Compound; Symmetry; Functional; Result
Mg6ZnMnO8; P4/mmm; r²SCAN+U; "mean phonon frequency (Mg) 330 cm-1; mean phonon frequency (Zn) 189 cm-1; mean phonon frequency (Mn) 229 cm-1; mean phonon frequency (O) 422 cm-1"
Dy1 Te2 Tl1; R-3m; r²SCAN+rVV10; "mean phonon frequency (Tl) 44 cm-1; mean phonon frequency (Dy) 93 cm-1; mean phonon frequency (Te) 96 cm-1"
A15 Zr3Au; Pm-3n; DFT (r2SCAN); "mean phonon frequency (Zr) 143 cm-1; mean phonon frequency (Au) 88 cm-1"
sarcopside-type magnesium phosphate; -; DFT (r2SCAN); "mean phonon frequency (Mg) 316 cm-1; mean phonon frequency (P) 652 cm-1; mean phonon frequency (O) 530 cm-1"
Mg1 Mn5 Se6; C2/m; DFT (r2SCAN); "mean phonon frequency (Mg) 200 cm-1; mean phonon frequency (Mn) 124 cm-1; mean phonon frequency (Se) 129 cm-1"
MgSnF6; R-3; DFT (r2SCAN); "mean phonon frequency (Mg) 343 cm-1; mean phonon frequency (Sn) 225 cm-1; mean phonon frequency (F) 312 cm-1"
Li1 S1 Se1 Y1; R3m; DFT (r2SCAN); "mean phonon frequency (Li) 185 cm-1; mean phonon frequency (Y) 147 cm-1; mean phonon frequency (Se) 137 cm-1; mean phonon frequency (S) 217 cm-1"
Ag1 O6 Pt1 Te1; C2/c; DFT (r2SCAN); "mean phonon frequency (Ag) 129 cm-1; mean phonon frequency (Pt) 197 cm-1; mean phonon frequency (Te) 237 cm-1; mean phonon frequency (O) 462 cm-1"
Ag1 Cs1 F3; I4/mcm; DFT (r2SCAN); "mean phonon frequency (Cs) 67 cm-1; mean phonon frequency (Ag) 153 cm-1; mean phonon frequency (F) 218 cm-1"
Cr1 Cu1 S4 Zr1; Cm; DFT (r2SCAN); "mean phonon frequency (Cu) 120 cm-1; mean phonon frequency (Cr) 211 cm-1; mean phonon frequency (Zr) 147 cm-1; mean phonon frequency (S) 259 cm-1"
In1 N1 Tb3; Pm-3m; DFT (r2SCAN); "mean phonon frequency (Tb) 107 cm-1; mean phonon frequency (In) 104 cm-1; mean phonon frequency (N) 401 cm-1"
Mo1 Nb9 O25; C2; r²SCAN+U; "mean phonon frequency 368 cm-1; Debye temperature of the mean phonon frequency 706 K; widest phonon gap 0 cm-1; zero point energy 68.5 meV/atom; isochoric specific heat at 298 K 0.497 J/(g K)"
Ba4 S5 Sr1; Immm; r²SCAN+rVV10; "mean phonon frequency (Ba) 92 cm-1; mean phonon frequency (Sr) 108 cm-1; mean phonon frequency (S) 181 cm-1"
2H-chromium diselenide; -; r²SCAN+rVV10; "mean phonon frequency (Cr) 250 cm-1; mean phonon frequency (Se) 157 cm-1"
D019 Mn3Ge; -; DFT (r2SCAN); "mean phonon frequency (Mn) 178 cm-1; mean phonon frequency (Ge) 165 cm-1"
La3 N1 O1 S2; C2/m; DFT (r2SCAN); "mean phonon frequency (La) 129 cm-1; mean phonon frequency (O) 340 cm-1; mean phonon frequency (N) 412 cm-1; mean phonon frequency (S) 197 cm-1"
cadmium phosphite; R-3; DFT (r2SCAN); "mean phonon frequency (Cd) 121 cm-1; mean phonon frequency (H) 1436 cm-1; mean phonon frequency (P) 582 cm-1; mean phonon frequency (O) 478 cm-1"
Cu3 Fe1 S4; P-43m; DFT (r2SCAN); "mean phonon frequency (Cu) 141 cm-1; mean phonon frequency (Fe) 230 cm-1; mean phonon frequency (S) 254 cm-1"
Cu2MgO4; R3m; DFT (r2SCAN); "mean phonon frequency 362 cm-1; Debye temperature of the mean phonon frequency 694 K; widest phonon gap 39 cm-1; zero point energy 67.3 meV/atom; isochoric specific heat at 298 K 0.621 J/(g K)"
As1 In3 Se3; Cm; r²SCAN+rVV10; "mean phonon frequency (In) 122 cm-1; mean phonon frequency (As) 178 cm-1; mean phonon frequency (Se) 136 cm-1"
Ba1 O3 Zn2; Immm; DFT (r2SCAN); "mean phonon frequency (Ba) 102 cm-1; mean phonon frequency (Zn) 181 cm-1; mean phonon frequency (O) 353 cm-1"
ZnTiF6·6H2O; R-3; r²SCAN+rVV10; "mean phonon frequency (Zn) 161 cm-1; mean phonon frequency (Ti) 358 cm-1; mean phonon frequency (O) 399 cm-1; mean phonon frequency (H) 1681 cm-1; mean phonon frequency (F) 275 cm-1"
Ca1 Cu3 O4; Pm-3n; DFT (r2SCAN); "mean phonon frequency 320 cm-1; Debye temperature of the mean phonon frequency 614 K; widest phonon gap 0 cm-1; zero point energy 59.6 meV/atom; isochoric specific heat at 298 K 0.546 J/(g K)"
uranyl chloride; Pnma; DFT (r2SCAN); "mean phonon frequency (U) 132 cm-1; mean phonon frequency (O) 413 cm-1; mean phonon frequency (Cl) 172 cm-1"
BaAg2F8; I-4; DFT (r2SCAN); "mean phonon frequency (Ag) 195 cm-1; mean phonon frequency (Ba) 92 cm-1; mean phonon frequency (F) 282 cm-1"
Ba5Tm8Zn4O21; I4/m; DFT (r2SCAN); "mean phonon frequency (Ba) 108 cm-1; mean phonon frequency (Tm) 144 cm-1; mean phonon frequency (Zn) 199 cm-1; mean phonon frequency (O) 381 cm-1"
Co1 Ge1 Te3; R-3; r²SCAN+rVV10; "mean phonon frequency (Co) 213 cm-1; mean phonon frequency (Ge) 186 cm-1; mean phonon frequency (Te) 117 cm-1"
Au1 Ba1 La1 Se3; Cmcm; r²SCAN+rVV10; "mean phonon frequency (Ba) 79 cm-1; mean phonon frequency (La) 110 cm-1; mean phonon frequency (Au) 51 cm-1; mean phonon frequency (Se) 131 cm-1"
Ti5S8; C2/m; DFT (r2SCAN); "mean phonon frequency (Ti) 204 cm-1; mean phonon frequency (S) 266 cm-1"
Cu1 N2 P1; I-42d; DFT (r2SCAN); "mean phonon frequency (Cu) 129 cm-1; mean phonon frequency (P) 549 cm-1; mean phonon frequency (N) 648 cm-1"
strontium copper oxychloride; I4/mmm; DFT (r2SCAN); "mean phonon frequency (Sr) 134 cm-1; mean phonon frequency (Cu) 207 cm-1; mean phonon frequency (O) 354 cm-1; mean phonon frequency (Cl) 159 cm-1"
H6 Pt1 Rb2; Fm-3m; DFT (r2SCAN); "mean phonon frequency (Rb) 73 cm-1; mean phonon frequency (Pt) 92 cm-1; mean phonon frequency (H) 1124 cm-1"